Computed values

When a surface Co atom (bonded to 9 Co, and to Cl of the adsorbate; 0.1 Å above the adsorbate-free surface's top heavy atom; one of 4 alike) beside intact adsorbed TaCl5 on clean (0001) surface of cobalt (coverage 1.19 per nm²) is calculated with RPBE ΔSCF on r²SCAN+rVV10 geometries (remark: its lab check passed, but had no case like this; its calibration, in a metal, may not carry over; about the mean of a spin-split line), the core-level Co 2p3/2 binding energy (from the Fermi level, calibrated to one measured line) is 778.07 eV.